DFT results

r²SCAN on r²SCAN+rVV10 geometries run on clean Mo(110), surface Mo atom (bonded to H and 10 Mo; level with the adsorbate-free surface's top heavy atom; one of 3 alike) beside the adsorbed product of the step OMe* → H2C=O* + H* (earlier: OMe is adsorbed alone), coverage 0.89 per nm² (remark: the product may have lower forms) finished: Mo Bader charge (ground state) = 0.09 e, Bader charge on Mo in the core-hole state, including the charge of the hole = -0.34 e, initial-state Mo 3d5/2 CLS range over like atoms (max − min) = 0.07 eV